{"formula": "bare (010) surface of NiSi (space group Pnma, b < a and b < c)", "case": "O atom (bonded to H, and to Si of the surface) of intact adsorbed OH, coverage 0.89 per nm²", "xc": "PBEsol ΔSCF on r2SCAN+rVV10 geometries", "remark": "its lab check passed, but had no case like this; the thin slab distorts; the surface is metastable, as it has a lower form", "O 1s BE (vs. E_F, one-point calibration to experiment) [eV]": 531.50}
{"formula": "amorphous HfO2 with 6.7 OH per nm²", "case": "surface O atom (bonded to H and Hf, and to Ga of the adsorbate; donating an H bond to O; 1.3 Å below the adsorbate-free surface's top heavy atom) beside intact adsorbed GaMe3, coverage 0.84 per nm²", "xc": "HSE06 ΔSCF on r2SCAN+rVV10 geometries", "remark": "its lab check passed, but had no case like this; one small patch, and a learned potential made the glass", "O 1s core ionization energy (relative to the vacuum level of the surface with no adsorbate, calibrated using one experimental peak) [eV]": 535.55, "XPS chemical shift of O 1s from the substrate component [eV]": 1.20}
{"formula": "amorphous Al2O3 with 7.2 OH per nm²", "case": "O atom (bonded to S) of intact adsorbed MeSO3H, coverage 0.90 per nm²", "xc": "PBEsol ΔSCF on r2SCAN+rVV10 geometries", "remark": "its lab check passed, but had no case like this; one small patch, and a learned potential made the glass; the surface is metastable, as it has a lower form; at best metastable, as a reacted form is lower", "O 1s core ionization energy (relative to the vacuum level of the surface with no adsorbate, calibrated using one experimental peak) [eV]": 537.70, "XPS chemical shift of O 1s from the substrate component [eV]": 1.66}
{"formula": "Mo(110), with half a layer of O in threefold hollows (2×1)", "case": "surface O atom (bonded to 3 Mo, and to Mo of the adsorbate; 0.1 Å above the adsorbate-free surface's top heavy atom) beside intact adsorbed MoO2Cl2, coverage 0.89 per nm²", "xc": "RPBE ΔSCF on r2SCAN+rVV10 geometries", "remark": "its lab check passed, but had no case like this; partly dissociated, with a bond stretched by over 18%", "O 1s BE (vs. E_F, one-point calibration to experiment) [eV]": 530.85}
{"formula": "clean Ru(0001) surface", "case": "O atom (in CO; bonded to C) of reacted tricarbonyl(1,3-cyclohexadiene)ruthenium (split into C8H8O2Ru (on Ru) and CO (on Ru)), coverage 0.99 per nm²", "xc": "r2SCAN ΔSCF on r2SCAN+rVV10 geometries", "remark": "its lab check passed, but had no case like this; other products may be lower", "O 1s BE (vs. E_F, one-point calibration to experiment) [eV]": 530.31}
{"formula": "TiN(001)/a-SiO₂/TiN(001) MIM structure with 1.7 added oxygen atoms per nm²", "case": "O atom (bonded to 1 Si at 1.63 Å and 1 Ti at 1.89 Å with an angle of 103°; 3.0 Å from the defect's centre; 2.1 Å into the amorphous SiO2 from the electrode's outer plane) at C on O's site (2.7 Å into the amorphous SiO2 from the electrode's outer plane) in a stack", "xc": "PBEsol ΔSCF on r2SCAN geometries", "remark": "atoms' shifts narrowly missed their lab check; one small model of the interface; atoms move off their sites; the oxide's binding energies are probably too high", "O 1s BE (vs. E_F, calibrated to one measured line) [eV]": 530.42}
{"formula": "OH-terminated α-cristobalite SiO₂(101) bearing 4.9 single Si–OH groups per square nanometer", "case": "surface O atom (bonded to Si; accepting an H bond from N, accepting an H bond from O; level with the adsorbate-free surface's top heavy atom) beside reacted Nb(NtBu)(NEt2)3 (turned into C16H41N4Nb (with H2 from the slab, on O)), coverage 0.61 per nm²", "xc": "HSE06 ΔSCF on r2SCAN+rVV10 geometries", "remark": "its lab check passed, but had no case like this; other products may be lower", "O 1s core ionization energy (relative to the vacuum level of the surface with no adsorbate, calibrated using one experimental peak) [eV]": 535.00, "XPS chemical shift of O 1s from the substrate component [eV]": -2.95}
{"formula": "monoclinic HfO2(010) between W(110) electrodes", "case": "O atom (bonded to 1 W at 1.97 Å and 2 Hf at 2.02 to 2.07 Å; 2.0 Å into the monoclinic HfO2(010) from the electrode's outer plane) in a stack", "xc": "PBEsol ΔSCF on r2SCAN geometries", "remark": "atoms' shifts narrowly missed their lab check; one small model of the interface; the oxide's binding energies are probably too high", "O 1s BE (vs. E_F, calibrated to one measured line) [eV]": 530.73}
{"formula": "H–Si(111) (one Si–H bond per top-layer atom)", "case": "O atom (in C5H3F6O2; bonded to C, and to Si of the surface; accepting an H bond from O) of reacted hexafluoroacetylacetone (enol) (turned into C5H3F6O2 (with H from the slab, on Si)), coverage 0.87 per nm²", "xc": "PBEsol ΔSCF on r2SCAN+rVV10 geometries", "remark": "its lab check passed, but had no case like this; other products may be lower", "O 1s core ionization energy (relative to the vacuum level of the surface with no adsorbate, calibrated using one experimental peak) [eV]": 537.01}
{"formula": "Si-terminated bare CoSi₂(111) surface (outermost trilayer Si-Co-Si)", "case": "O atom (bonded to C, and to Si of the surface; accepting an H bond from O) of intact adsorbed acetylacetone (enol), coverage 0.91 per nm²", "xc": "RPBE ΔSCF on r2SCAN+rVV10 geometries", "remark": "its lab check passed, but had no case like this", "O 1s BE (vs. E_F, one-point calibration to experiment) [eV]": 531.22}
{"formula": "hydroxylated monoclinic ZrO₂ (1̄11) facet with 4.5 μ-OH groups per nm²", "case": "surface O atom (bonded to 3 Zr, and to Zr of the adsorbate; 1.0 Å below the adsorbate-free surface's top heavy atom) beside the adsorbed product of the step O-Zr(NMe2)3* + H2O → O-Zr(NMe2)2(OH)* + HNMe2 (earlier: Zr(NMe2)4 binds at O-H and loses NMe2 as HNMe2), coverage 0.75 per nm²", "xc": "PBEsol ΔSCF on r2SCAN+rVV10 geometries", "remark": "its lab check passed, but had no case like this; the product may have lower forms", "O 1s core ionization energy (relative to the vacuum level of the surface with no adsorbate, calibrated using one experimental peak) [eV]": 534.75, "XPS chemical shift of O 1s from the substrate component [eV]": -0.08}
{"formula": "bare W(110)", "case": "O atom (in CH3O2S; bonded to S, and to W of the surface; one of 2 alike) of reacted MeSO3H (split into CH3O2S (on W) and OH (on W)), coverage 0.88 per nm²", "xc": "RPBE ΔSCF on r2SCAN+rVV10 geometries", "remark": "its lab check passed, but had no case like this; other products may be lower", "O 1s BE (vs. E_F, one-point calibration to experiment) [eV]": 531.37}
{"formula": "β-Si3N4(0001) with 6.0 NH2 and 6.0 NH per nm²", "case": "O atom (in C4H10AlO; bonded to C and Al; accepting 3 H bonds from N) of the adsorbed product of the step N-H* + AlMe2(OiPr) → N-AlMe(OiPr)* + CH4, coverage 0.67 per nm²", "xc": "PBEsol ΔSCF on r2SCAN+rVV10 geometries", "remark": "its lab check passed, but had no case like this; the product may have lower forms", "O 1s core ionization energy (relative to the vacuum level of the surface with no adsorbate, calibrated using one experimental peak) [eV]": 534.89}
{"formula": "amorphous Al2O3 between TiN(001) electrodes with 5.2 more O per nm²", "case": "added O atom (bonded to 1 Al at 1.87 Å and 2 Ti at 1.88 to 2.10 Å; 2.1 Å into the amorphous Al2O3 from the electrode's outer plane) at interstitial O (2.1 Å into the amorphous Al2O3 from the electrode's outer plane) in a stack", "xc": "PBEsol ΔSCF on r2SCAN geometries", "remark": "atoms' shifts narrowly missed their lab check; one small model of the interface; the stack has a lower, rebuilt form; includes a wider rearrangement of the stack; atoms move off their sites; the oxide's binding energies are probably too high", "O 1s BE (vs. E_F, calibrated to one measured line) [eV]": 530.84}
{"formula": "am-InGaZnO₄ with a surface OH concentration of 6.9 per nm²", "case": "O atom (bonded to H and C; accepting an H bond from O, donating an H bond to O) of intact adsorbed HCOOH, coverage 0.86 per nm²", "xc": "HSE06 ΔSCF on r2SCAN+rVV10 geometries", "remark": "its lab check passed, but had no case like this; one small patch, and a learned potential made the glass; the surface is metastable, as it has a lower form", "O 1s core ionization energy (relative to the vacuum level of the surface with no adsorbate, calibrated using one experimental peak) [eV]": 538.32, "XPS chemical shift of O 1s from the substrate component [eV]": 3.78}
{"formula": "clean Al(111) surface", "case": "O atom (bonded to C) of intact adsorbed CO, coverage 0.91 per nm²", "xc": "RPBE ΔSCF on r2SCAN+rVV10 geometries", "remark": "its lab check passed, but had no case like this", "O 1s BE (vs. E_F, one-point calibration to experiment) [eV]": 532.60}